At the DFT-PBE level, the indium gallium aluminum antimonide InGa2Al2Sb5 (Cm, monoclinic) shows an In–neighbour distance averaged over the 4 closest atoms of 2.841 Å and a Ga–neighbour distance averaged over the 4 closest atoms of 2.702 Å.